1. methylated amorphous SiO2 (a model of SiOCH), with 2.8 Si-CH3 and 1.4 OH per nm², reaction O-H* + MoO2Cl2 → O-MoO2Cl* + HCl at a full inhibitor layer of butylphosphonic acid (bound by BuPO3H2 + OH* → PC4H10O3* + H2O; 0.7 per nm²), 1.45 nm² cell, gas at 10 Pa: transition-state theory on r2SCAN+rVV10 (remark: not checked against measurements; an unconfirmed saddle; one patch of a glass that a learned potential made; the separated products may be too high; the slab may have a lower form; with estimated vibrations) log10 of the net rate per site in s⁻¹ at 250 °C, for this reaction in the absence of competing ones -7.3, log10 of the net rate per site in s⁻¹ at 400 °C, for this reaction in the absence of competing ones -5.8, log10 of the net rate per site in s⁻¹ at 550 °C, for this reaction in the absence of competing ones -4.7
2. clean Ru(0001), reaction PhSH → S* + C6H5* + H* (in which further bonds part too; PhSH = benzenethiol), 1.01 nm² slab cell, gas phase at 10 Pa: transition-state theory on r2SCAN+rVV10 (remark: this method missed its lab check on sticking probabilities; other bonds change too; with estimated vibrations) log10 of the net rate per site in s⁻¹ at 150 °C, for this reaction in the absence of competing ones 4.3, log10 of the net rate per site in s⁻¹ at 250 °C, for this reaction in the absence of competing ones 4.3, log10 of the net rate per site in s⁻¹ at 350 °C, for this reaction in the absence of competing ones 4.3, log10 of the net rate per site in s⁻¹ at 450 °C, for this reaction in the absence of competing ones 4.3
3. amorphous HfO2 with 6.7 OH per nm², reaction O-H* + Hf(NMe2)4 → O-Hf(NMe2)3* + HNMe2 (Hf(NMe2)4 = tetrakis(dimethylamido)hafnium) at a full inhibitor layer of pivalic acid (bound by tBuCOOH + OH* → C5H9O2* + H2O; 3.3 per nm²), less one molecule per cell,, 1.19 nm² cell, gas at 10 Pa: transition-state theory on r2SCAN+rVV10 (remark: not checked against measurements; one patch of a glass that a learned potential made; with estimated vibrations) log10 of the net rate per site in s⁻¹ at 150 °C, for this reaction in the absence of competing ones -7.3, log10 of the net rate per site in s⁻¹ at 250 °C, for this reaction in the absence of competing ones -7.3, log10 of the net rate per site in s⁻¹ at 350 °C, for this reaction in the absence of competing ones -7.3
4. amorphous Al2O3 with 7.2 OH/nm², reaction Ru(tmm)(CO)3 → Ru(tmm)(CO)2* + CO (Ru(tmm)(CO)3 = tricarbonyl(trimethylenemethane)ruthenium) at a full inhibitor layer of (dimethylamino)trimethylsilane (bound by SiMe3(NMe2) + H* → SiC3H9* + C2H7N; 2.7 per nm²), 1.11 nm² slab cell, gas phase at 10 Pa: transition-state theory on r2SCAN+rVV10 (remark: not checked against measurements; a higher saddle may lie on the way; from a constrained structure, not a true saddle; one patch of a glass that a learned potential made; the slab has a lower form; with estimated vibrations) log10 of the net rate per site in s⁻¹ at 150 °C, for this reaction in the absence of competing ones -31.8, log10 of the net rate per site in s⁻¹ at 250 °C, for this reaction in the absence of competing ones -25.7, log10 of the net rate per site in s⁻¹ at 350 °C, for this reaction in the absence of competing ones -21.6
5. amorphous Si3N4 with 4.3 NH2 and 4.3 NH per nm², carrying the product of RuO4 → RuO4* (with new covalent bonds), reaction RuO2(μ-O)2* + H2 → RuHO(OH)(μ-O)2*, 1.16 nm² cell, gas at 10 Pa: transition-state theory on r2SCAN+rVV10 (remark: not checked against measurements; a spin crossing wasn't calculated; its edge-sharing tetrahedra may be unusually reactive; one patch of a glass that a learned potential made; the precursor's own reaction is doubtful; the product can fall back, so it assumes a further step that takes 1 s; the slab has a lower form; with estimated vibrations) log10 of the net rate per site in s⁻¹ at 150 °C, for this reaction in the absence of competing ones -10.7, log10 of the net rate per site in s⁻¹ at 250 °C, for this reaction in the absence of competing ones -10.7, log10 of the net rate per site in s⁻¹ at 350 °C, for this reaction in the absence of competing ones -10.7, log10 of the net rate per site in s⁻¹ at 450 °C, for this reaction in the absence of competing ones -10.8
6. clean Cu(111), reaction AlMe3 → C3H8Al* + H* (by C-H scission; AlMe3 = trimethylaluminium), 0.88 nm² slab cell, gas phase at 10 Pa: transition-state theory on optB88-vdW//r2SCAN+rVV10 (remark: r2SCAN+rVV10 missed its lab check on sticking probabilities; assumes that the H is carried off) log10 of the net rate per site in s⁻¹ at 150 °C, for this reaction in the absence of competing ones -4.2, log10 of the net rate per site in s⁻¹ at 250 °C, for this reaction in the absence of competing ones -3.5, log10 of the net rate per site in s⁻¹ at 350 °C, for this reaction in the absence of competing ones -3.0, log10 of the net rate per site in s⁻¹ at 450 °C, for this reaction in the absence of competing ones -2.6
7. clean W(110), reaction HfCp(NMe2)3 → C11H22HfN3* + H* (by C-H scission; HfCp(NMe2)3 = (cyclopentadienyl)tris(dimethylamido)hafnium) at a full inhibitor layer of ethanethiol (bound by EtSH → C2H5S* + ½ H2; 6.1 per nm²), less one molecule per cell,, 1.48 nm² slab cell, gas phase at 10 Pa: transition-state theory on optB88-vdW//r2SCAN+rVV10 (remark: not checked against measurements; a product has no bond to the surface, and might desorb; assumes that the H is carried off; with estimated vibrations) log10 of the net rate per site in s⁻¹ at 150 °C, for this reaction in the absence of competing ones -8.6, log10 of the net rate per site in s⁻¹ at 250 °C, for this reaction in the absence of competing ones -8.3, log10 of the net rate per site in s⁻¹ at 350 °C, for this reaction in the absence of competing ones -8.1
8. pristine (100) surface of TiN, reaction Zr(NMe2)4 → C8H23N4Zr* + H* (by C-H scission, with the H going to the surface's N; Zr(NMe2)4 = tetrakis(dimethylamido)zirconium), 1.16 nm² slab cell, gas phase at 10 Pa: transition-state theory on rev-vdW-DF2//r2SCAN+rVV10 (remark: this method missed its lab check on sticking probabilities; the product can fall back, so it assumes a further step that takes 1 s; with estimated vibrations) log10 of the net rate per site in s⁻¹ at 150 °C, for this reaction in the absence of competing ones -14.3, log10 of the net rate per site in s⁻¹ at 250 °C, for this reaction in the absence of competing ones -11.8, log10 of the net rate per site in s⁻¹ at 350 °C, for this reaction in the absence of competing ones -10.2, log10 of the net rate per site in s⁻¹ at 450 °C, for this reaction in the absence of competing ones -10.9